Computed values

compound & case & theory & remark & transition level above valence band of orthorhombic HfO2 (0/-1) [eV] & transition level above valence band of orthorhombic HfO2 (-1/-2) [eV] \\
\hline
O vacancy with 2 N in place of 2 O beside it near the interface of orthorhombic HfO2(100) on amorphous SiO2 & offset 0.7 Å from interface no. 1 toward the interior of the orthorhombic HfO2 & HISS & one site in one model; a metastable level in HSE06; the defect moves or rebonds away from this site; includes a wider rearrangement of the stack; the same calculation in HSE06 missed its lab check & 6.43 & 6.06 \\